First-principles data

DFT (PBEsol) predicts that RbSn2As3O12 (R-3) (constrained to the RbSn2P3O12 lattice) has a hole mass (harmonic mean over directions) of 2.518 m_e.